Mo2Ru3Co2 [#156], substitutional W impurity at the Mo site (site 2 of 4), 25% W-doped by optB88-vdW -> density of electronic states g(E) within roughly 0.4 eV on either side of the Fermi level 1.071 states/eV per atom, spin polarization near the Fermi level -6.59 %, net spin magnetic moment per cell 3.748 μB, largest local magnetic moment (spin contribution) 1.431 μB
Ti4WRu3 [#123] by hybrid DFT (HSE06) -> density of electronic states g(E) within roughly 0.4 eV on either side of the Fermi level 0.398 states/eV per atom
HfPdAgIn [#216], substitutional Si impurity at the In site, substituted fraction x = 1/8 by vdW-DF -> density of electronic states g(E) within roughly 0.4 eV on either side of the Fermi level 0.376 states/eV per atom
L12 TaRh3, substitutional Bi impurity at the Ta site, substituted fraction x = 1/8 by DFT-LDA -> density of electronic states g(E) within roughly 0.4 eV on either side of the Fermi level 0.660 states/eV per atom